First-principles data

monoclinic Sr8Ag2Si (space group #8) by r2SCAN => mean Sr Bader volume 33.6 Å³, mean Ag Bader volume 67.2 Å³, mean Si Bader volume 57.8 Å³
tetragonal Sr2PdAg3Ga4 (space group #115) by r2SCAN => mean Sr Bader volume 19.4 Å³, mean Pd Bader volume 23.4 Å³, mean Ag Bader volume 24.1 Å³, mean Ga Bader volume 19.8 Å³
tetragonal Zr3Cu4Sn6 (space group #139) by r2SCAN => mean Zr Bader volume 16.8 Å³, mean Cu Bader volume 14.9 Å³, mean Sn Bader volume 24.1 Å³
tetragonal LaIr2Ge (space group #141) by r2SCAN => mean La Bader volume 20.2 Å³, mean Ir Bader volume 22.4 Å³, mean Ge Bader volume 14.2 Å³
L21 Ni2FeAl by r2SCAN => mean Ni Bader volume 14.7 Å³, mean Fe Bader volume 10.9 Å³, mean Al Bader volume 6.0 Å³
cubic Sc2AuIn (space group #225) by r2SCAN => mean Sc Bader volume 12.0 Å³, mean Au Bader volume 30.6 Å³, mean In Bader volume 28.9 Å³
tetragonal ScVPd6 (space group #123) by r2SCAN => mean Sc Bader volume 9.8 Å³, mean V Bader volume 10.2 Å³, mean Pd Bader volume 16.8 Å³
orthorhombic TlUSbO6 (space group #74) by r2SCAN => mean Tl Bader volume 35.5 Å³, mean U Bader volume 14.2 Å³, mean Sb Bader volume 8.9 Å³, mean O Bader volume 15.8 Å³
tetragonal Sr2MgPd4Ge3 (space group #115) by r2SCAN => mean Sr Bader volume 18.4 Å³, mean Mg Bader volume 6.8 Å³, mean Pd Bader volume 24.1 Å³, mean Ge Bader volume 20.3 Å³
γ-dipotassium carbonate by r2SCAN => mean K Bader volume 19.1 Å³, mean C Bader volume 3.6 Å³, mean O Bader volume 16.9 Å³
rhombohedral Ti2FeRhSb2 (space group #160) by r2SCAN => mean Ti Bader volume 11.4 Å³, mean Fe Bader volume 15.7 Å³, mean Rh Bader volume 21.4 Å³, mean Sb Bader volume 25.4 Å³
orthorhombic ScPd2Si2 (space group #36) by r2SCAN => mean Sc Bader volume 11.7 Å³, mean Pd Bader volume 19.0 Å³, mean Si Bader volume 15.1 Å³
triclinic Na4NiPoO6 (space group #2) by r²SCAN+U => mean Na Bader volume 7.9 Å³, mean Ni Bader volume 9.4 Å³, mean Po Bader volume 12.0 Å³, mean O Bader volume 15.0 Å³
monoclinic Ba2SmUS6 (space group #14) by r²SCAN+rVV10 => mean Ba Bader volume 27.4 Å³, mean Sm Bader volume 17.5 Å³, mean U Bader volume 18.1 Å³, mean S Bader volume 31.3 Å³
tetragonal SrZn2Ge2 (space group #139) by r2SCAN => mean Sr Bader volume 19.1 Å³, mean Zn Bader volume 18.2 Å³, mean Ge Bader volume 23.5 Å³
rhombohedral AgIn2S3Cl (space group #166) by r2SCAN => mean Ag Bader volume 21.8 Å³, mean In Bader volume 15.5 Å³, mean S Bader volume 27.0 Å³, mean Cl Bader volume 29.3 Å³
Cu6GeMoS8 (space group P63mc) by r2SCAN => mean Cu Bader volume 13.4 Å³, mean Ge Bader volume 13.3 Å³, mean Mo Bader volume 13.0 Å³, mean S Bader volume 24.3 Å³
orthorhombic AcMgON (space group #29) by r2SCAN => mean Mg Bader volume 5.2 Å³, mean Ac Bader volume 23.8 Å³, mean O Bader volume 17.9 Å³, mean N Bader volume 19.6 Å³
K9InSe7 (space group P21/c) by r²SCAN+rVV10 => mean K Bader volume 23.0 Å³, mean In Bader volume 20.0 Å³, mean Se Bader volume 46.0 Å³
Ba2Cu2SeSF2 (space group P4mm) by r2SCAN => mean Ba Bader volume 23.9 Å³, mean Cu Bader volume 13.7 Å³, mean Se Bader volume 28.4 Å³, mean S Bader volume 25.2 Å³, mean F Bader volume 14.6 Å³
monoclinic BaGaH4I (space group #12) by r2SCAN => mean Ba Bader volume 28.2 Å³, mean Ga Bader volume 15.7 Å³, mean H Bader volume 11.0 Å³, mean I Bader volume 53.2 Å³
NiMnNp2S5 (space group Cmc21) by r2SCAN => mean Ni Bader volume 11.6 Å³, mean Mn Bader volume 11.3 Å³, mean Np Bader volume 19.5 Å³, mean S Bader volume 22.5 Å³
RbCuHgSe2 (space group P2/c) by r²SCAN+rVV10 => mean Rb Bader volume 28.5 Å³, mean Cu Bader volume 17.7 Å³, mean Hg Bader volume 23.6 Å³, mean Se Bader volume 33.4 Å³
monoclinic Rb2TiPoSe2 (space group #12) by r²SCAN+rVV10 => mean Rb Bader volume 30.6 Å³, mean Ti Bader volume 11.9 Å³, mean Po Bader volume 59.5 Å³, mean Se Bader volume 45.2 Å³
orthorhombic NbCuP2 (space group #62) by r2SCAN => mean Nb Bader volume 12.7 Å³, mean Cu Bader volume 11.2 Å³, mean P Bader volume 17.0 Å³
triclinic Mg3In2Ga2 (space group #2) by r2SCAN => mean Mg Bader volume 8.4 Å³, mean In Bader volume 35.3 Å³, mean Ga Bader volume 27.8 Å³
orthorhombic BaPtCuGa5 (space group #44) by r2SCAN => mean Ba Bader volume 25.4 Å³, mean Pt Bader volume 24.3 Å³, mean Cu Bader volume 16.2 Å³, mean Ga Bader volume 17.7 Å³
tetragonal BaYSn2 (space group #123) by r2SCAN => mean Ba Bader volume 30.1 Å³, mean Y Bader volume 18.1 Å³, mean Sn Bader volume 40.1 Å³
Rb2CaCdP2 (space group Ibam) by r²SCAN+rVV10 => mean Rb Bader volume 30.4 Å³, mean Ca Bader volume 14.8 Å³, mean Cd Bader volume 21.4 Å³, mean P Bader volume 40.0 Å³
triclinic C11H9Cl2NO2 (space group #2) by r²SCAN+rVV10 => mean C Bader volume 9.6 Å³, mean H Bader volume 6.2 Å³, mean O Bader volume 15.1 Å³, mean N Bader volume 14.1 Å³, mean Cl Bader volume 29.6 Å³
cubic Rb3P6N11 (space group #213) by r2SCAN => mean Rb Bader volume 27.7 Å³, mean P Bader volume 3.4 Å³, mean N Bader volume 17.0 Å³
Rh3Ga (space group Imm2) by r2SCAN => mean Rh Bader volume 14.7 Å³, mean Ga Bader volume 11.0 Å³